Computed values

| Formula | System | Method | Remark | Result |
|---|---|---|---|---|
| gaseous Mn(SiH3)(CO)5 | name: pentacarbonyl(silyl)manganese | binary-encounter-Bethe (BEB) theory on Hartree-Fock orbitals with an ωB97M-V threshold | not checked against measurements; its ionization threshold is unsure | 10 eV total electron ionisation (EI) cross-section 0.247 Å²; 12 eV total electron ionisation (EI) cross-section 0.849 Å²; 15 eV total electron ionisation (EI) cross-section 2.13 Å²; 20 eV total electron ionisation (EI) cross-section 4.80 Å²; 30 eV total electron ionisation (EI) cross-section 11.0 Å²; 50 eV total electron ionisation (EI) cross-section 17.0 Å² |
| gaseous Ti(SiH3)(OMe)3 | name: trimethoxo(silyl)titanium | binary-encounter-Bethe (BEB) theory on G0W0 levels//ωB97X-D3(BJ) | not checked against measurements | 10 eV total electron ionisation (EI) cross-section 0.272 Å²; 12 eV total electron ionisation (EI) cross-section 1.16 Å²; 15 eV total electron ionisation (EI) cross-section 3.66 Å²; 20 eV total electron ionisation (EI) cross-section 8.73 Å²; 30 eV total electron ionisation (EI) cross-section 16.0 Å²; 50 eV total electron ionisation (EI) cross-section 21.9 Å² |
| gaseous NbCl4(NEtMe) | name: tetrachloro(ethylmethylamido)niobium | binary-encounter-Bethe (BEB) theory on Hartree-Fock orbitals with an ωB97M-V threshold | not checked against measurements | 10 eV total electron ionisation (EI) cross-section 0.0377 Å²; 12 eV total electron ionisation (EI) cross-section 0.364 Å²; 15 eV total electron ionisation (EI) cross-section 2.54 Å²; 20 eV total electron ionisation (EI) cross-section 8.38 Å²; 30 eV total electron ionisation (EI) cross-section 16.7 Å²; 50 eV total electron ionisation (EI) cross-section 23.7 Å² |
| gaseous CoF | name: cobalt monofluoride | binary-encounter-Bethe (BEB) theory on G0W0 levels//ωB97X-D3(BJ) | not checked against measurements; a ground state's spin is unsure; spin-contaminated | 10 eV total electron ionisation (EI) cross-section 0.116 Å²; 12 eV total electron ionisation (EI) cross-section 0.347 Å²; 15 eV total electron ionisation (EI) cross-section 0.940 Å²; 20 eV total electron ionisation (EI) cross-section 1.99 Å²; 30 eV total electron ionisation (EI) cross-section 3.40 Å²; 50 eV total electron ionisation (EI) cross-section 4.80 Å² |
| gaseous TiCl3(StBu) | name: (tert-butanethiolato)trichlorotitanium | binary-encounter-Bethe (BEB) theory on G0W0 levels//ωB97X-D3(BJ) | not checked against measurements | 10 eV total electron ionisation (EI) cross-section 0.0531 Å²; 12 eV total electron ionisation (EI) cross-section 0.651 Å²; 15 eV total electron ionisation (EI) cross-section 4.12 Å²; 20 eV total electron ionisation (EI) cross-section 11.1 Å²; 30 eV total electron ionisation (EI) cross-section 20.4 Å²; 50 eV total electron ionisation (EI) cross-section 27.7 Å² |
| gaseous Te(tBu)F | name: (tert-butyl)fluorotellurium | binary-encounter-Bethe (BEB) theory on G0W0 levels//ωB97X-D3(BJ) | not checked against measurements | 10 eV total electron ionisation (EI) cross-section 0.557 Å²; 12 eV total electron ionisation (EI) cross-section 1.35 Å²; 15 eV total electron ionisation (EI) cross-section 3.03 Å²; 20 eV total electron ionisation (EI) cross-section 6.89 Å²; 30 eV total electron ionisation (EI) cross-section 12.5 Å²; 50 eV total electron ionisation (EI) cross-section 16.8 Å² |
| gaseous CoI2 | name: cobalt diiodide | binary-encounter-Bethe (BEB) theory on Hartree-Fock orbitals with an ωB97M-V threshold | not checked against measurements | 10 eV total electron ionisation (EI) cross-section 0.00538 Å²; 12 eV total electron ionisation (EI) cross-section 1.19 Å² |
| gaseous SiHBrI | name: bromoiodosilyl radical | binary-encounter-Bethe (BEB) theory on G0W0 levels//ωB97X-D3(BJ) | not checked against measurements | 10 eV total electron ionisation (EI) cross-section 0.181 Å²; 12 eV total electron ionisation (EI) cross-section 1.22 Å²; 15 eV total electron ionisation (EI) cross-section 3.75 Å²; 20 eV total electron ionisation (EI) cross-section 7.32 Å²; 30 eV total electron ionisation (EI) cross-section 11.4 Å²; 50 eV total electron ionisation (EI) cross-section 13.7 Å² |
| gaseous RuOI | name: iodooxoruthenium | binary-encounter-Bethe (BEB) theory on G0W0 levels//ωB97X-D3(BJ) | not checked against measurements; a ground state's spin is unsure | 10 eV total electron ionisation (EI) cross-section 0.239 Å²; 12 eV total electron ionisation (EI) cross-section 1.33 Å²; 15 eV total electron ionisation (EI) cross-section 3.31 Å²; 20 eV total electron ionisation (EI) cross-section 6.21 Å²; 30 eV total electron ionisation (EI) cross-section 9.76 Å²; 50 eV total electron ionisation (EI) cross-section 12.2 Å² |
| gaseous MoCl4(OiPr) | name: tetrachloro(isopropoxo)molybdenum | binary-encounter-Bethe (BEB) theory on Hartree-Fock orbitals with an ωB97M-V threshold | not checked against measurements; its ionization threshold is unsure | 10 eV total electron ionisation (EI) cross-section 0.0786 Å² |
| gaseous MoCl(CO)4 | name: tetracarbonylchloromolybdenum | binary-encounter-Bethe (BEB) theory on G0W0 levels//ωB97X-D3(BJ) | not checked against measurements | 10 eV total electron ionisation (EI) cross-section 0.501 Å²; 12 eV total electron ionisation (EI) cross-section 1.40 Å²; 15 eV total electron ionisation (EI) cross-section 3.28 Å²; 20 eV total electron ionisation (EI) cross-section 7.19 Å²; 30 eV total electron ionisation (EI) cross-section 13.6 Å²; 50 eV total electron ionisation (EI) cross-section 19.1 Å² |
| gaseous GaMe2(NMe2) | name: (dimethylamido)dimethylgallium | binary-encounter-Bethe (BEB) theory on G0W0 levels//ωB97X-D3(BJ) | not checked against measurements | 10 eV total electron ionisation (EI) cross-section 0.332 Å²; 12 eV total electron ionisation (EI) cross-section 1.04 Å²; 15 eV total electron ionisation (EI) cross-section 2.76 Å²; 20 eV total electron ionisation (EI) cross-section 6.94 Å²; 30 eV total electron ionisation (EI) cross-section 12.8 Å²; 50 eV total electron ionisation (EI) cross-section 17.5 Å² |
| gaseous mmp | name: 1-methoxy-2-methyl-2-propoxyl radical | binary-encounter-Bethe (BEB) theory on G0W0 levels//ωB97X-D3(BJ) | not checked against measurements | 10 eV total electron ionisation (EI) cross-section 0.00824 Å²; 12 eV total electron ionisation (EI) cross-section 0.317 Å²; 15 eV total electron ionisation (EI) cross-section 1.54 Å²; 20 eV total electron ionisation (EI) cross-section 5.10 Å²; 30 eV total electron ionisation (EI) cross-section 10.8 Å²; 50 eV total electron ionisation (EI) cross-section 15.8 Å² |
| gaseous MoCl4(OH) | name: tetrachloro(hydroxo)molybdenum | binary-encounter-Bethe (BEB) theory on Hartree-Fock orbitals with an ωB97M-V threshold | not checked against measurements; its ionization threshold is unsure | 10 eV total electron ionisation (EI) cross-section 0.0311 Å²; 12 eV total electron ionisation (EI) cross-section 0.171 Å²; 15 eV total electron ionisation (EI) cross-section 1.55 Å² |
| gaseous Fe(CO)4(PF3) | name: tetracarbonyl(trifluorophosphine)iron | binary-encounter-Bethe (BEB) theory on Hartree-Fock orbitals with an ωB97M-V threshold | not checked against measurements; its ionization threshold is unsure | 10 eV total electron ionisation (EI) cross-section 0.148 Å²; 12 eV total electron ionisation (EI) cross-section 0.435 Å²; 15 eV total electron ionisation (EI) cross-section 0.922 Å²; 20 eV total electron ionisation (EI) cross-section 2.48 Å²; 30 eV total electron ionisation (EI) cross-section 7.68 Å²; 50 eV total electron ionisation (EI) cross-section 13.6 Å² |
| gaseous GaMe2(NSi2H6) | name: (disilylamido)dimethylgallium | binary-encounter-Bethe (BEB) theory on G0W0 levels//ωB97X-D3(BJ) | not checked against measurements | 10 eV total electron ionisation (EI) cross-section 0.0330 Å²; 12 eV total electron ionisation (EI) cross-section 0.629 Å²; 15 eV total electron ionisation (EI) cross-section 3.02 Å²; 20 eV total electron ionisation (EI) cross-section 8.05 Å²; 30 eV total electron ionisation (EI) cross-section 14.7 Å²; 50 eV total electron ionisation (EI) cross-section 19.6 Å² |
| gaseous TiCl2(OtBu) | name: (tert-butoxo)dichlorotitanium | binary-encounter-Bethe (BEB) theory on G0W0 levels//ωB97X-D3(BJ) | not checked against measurements | 10 eV total electron ionisation (EI) cross-section 0.0622 Å²; 12 eV total electron ionisation (EI) cross-section 0.376 Å²; 15 eV total electron ionisation (EI) cross-section 2.94 Å²; 20 eV total electron ionisation (EI) cross-section 8.28 Å²; 30 eV total electron ionisation (EI) cross-section 15.8 Å²; 50 eV total electron ionisation (EI) cross-section 21.9 Å² |
| gaseous NEt2 | name: diethylaminyl radical | binary-encounter-Bethe (BEB) theory on G0W0 levels//ωB97X-D3(BJ) | not checked against measurements | 10 eV total electron ionisation (EI) cross-section 0.0379 Å²; 12 eV total electron ionisation (EI) cross-section 0.355 Å²; 15 eV total electron ionisation (EI) cross-section 1.54 Å²; 20 eV total electron ionisation (EI) cross-section 4.61 Å²; 30 eV total electron ionisation (EI) cross-section 9.29 Å²; 50 eV total electron ionisation (EI) cross-section 13.2 Å² |
| gaseous Sn(O2CH)2 | name: bis(formato)tin | binary-encounter-Bethe (BEB) theory on G0W0 levels//ωB97X-D3(BJ) | not checked against measurements | 10 eV total electron ionisation (EI) cross-section 0.0195 Å²; 12 eV total electron ionisation (EI) cross-section 0.341 Å²; 15 eV total electron ionisation (EI) cross-section 1.57 Å²; 20 eV total electron ionisation (EI) cross-section 4.18 Å²; 30 eV total electron ionisation (EI) cross-section 8.42 Å²; 50 eV total electron ionisation (EI) cross-section 12.4 Å² |
| gaseous Se(NH2)(NHtBu) | name: amido(tert-butylamido)selenium | binary-encounter-Bethe (BEB) theory on Hartree-Fock orbitals with an ωB97M-V threshold | not checked against measurements | 10 eV total electron ionisation (EI) cross-section 0.410 Å²; 12 eV total electron ionisation (EI) cross-section 1.17 Å²; 15 eV total electron ionisation (EI) cross-section 2.85 Å²; 20 eV total electron ionisation (EI) cross-section 6.89 Å²; 30 eV total electron ionisation (EI) cross-section 12.9 Å²; 50 eV total electron ionisation (EI) cross-section 18.0 Å² |
| gaseous TeS | name: tellurium monosulfide | binary-encounter-Bethe (BEB) theory on G0W0 levels//ωB97X-D3(BJ) | not checked against measurements | 10 eV total electron ionisation (EI) cross-section 0.332 Å²; 12 eV total electron ionisation (EI) cross-section 1.28 Å²; 15 eV total electron ionisation (EI) cross-section 3.18 Å²; 20 eV total electron ionisation (EI) cross-section 5.54 Å²; 30 eV total electron ionisation (EI) cross-section 8.23 Å²; 50 eV total electron ionisation (EI) cross-section 9.56 Å² |
| gaseous Al(OAc) | name: (acetato)aluminium | binary-encounter-Bethe (BEB) theory on G0W0 levels//ωB97X-D3(BJ) | not checked against measurements | 10 eV total electron ionisation (EI) cross-section 0.484 Å²; 12 eV total electron ionisation (EI) cross-section 1.03 Å²; 15 eV total electron ionisation (EI) cross-section 2.11 Å²; 20 eV total electron ionisation (EI) cross-section 4.30 Å²; 30 eV total electron ionisation (EI) cross-section 7.53 Å²; 50 eV total electron ionisation (EI) cross-section 10.2 Å² |
| gaseous Te(vinyl) | name: vinyltellurium | binary-encounter-Bethe (BEB) theory on G0W0 levels//ωB97X-D3(BJ) | not checked against measurements | 10 eV total electron ionisation (EI) cross-section 0.778 Å²; 12 eV total electron ionisation (EI) cross-section 1.84 Å²; 15 eV total electron ionisation (EI) cross-section 3.58 Å²; 20 eV total electron ionisation (EI) cross-section 6.04 Å²; 30 eV total electron ionisation (EI) cross-section 9.13 Å²; 50 eV total electron ionisation (EI) cross-section 11.0 Å² |
| gaseous Hf(OMe)4(py) | name: tetramethoxo(pyridine)hafnium | binary-encounter-Bethe (BEB) theory on G0W0 levels//ωB97X-D3(BJ) | not checked against measurements | 10 eV total electron ionisation (EI) cross-section 0.191 Å²; 12 eV total electron ionisation (EI) cross-section 2.08 Å²; 15 eV total electron ionisation (EI) cross-section 5.58 Å²; 20 eV total electron ionisation (EI) cross-section 13.7 Å²; 30 eV total electron ionisation (EI) cross-section 25.6 Å²; 50 eV total electron ionisation (EI) cross-section 35.8 Å² |